Computed values

r2SCAN+D3(BJ) run on N4I3BrCl4 (P-1, triclinic) finished: mean distance from I to its 2 nearest neighbours = 2.565 Å
HSE06 run on RbCdIrIBr3Cl2 (P1, triclinic) finished: mean distance from I to its 2 nearest neighbours = 2.796 Å
r2SCAN+D3(BJ) run on NbOI2 (C2, monoclinic) finished: mean distance from I to its 2 nearest neighbours = 2.838 Å
HSE06+D3 run on Y2Cl2I3Br (P1, triclinic) finished: mean distance from I to its 2 nearest neighbours = 3.023 Å
HSE06+D3 run on HfRuI2Br4 (C2/m, monoclinic) finished: mean distance from I to its 2 nearest neighbours = 2.763 Å, mean distance from Br to its 2 nearest neighbours = 2.569 Å
HSE06 run on KCaI2Br (Cmcm, orthorhombic) finished: mean distance from I to its 2 nearest neighbours = 3.156 Å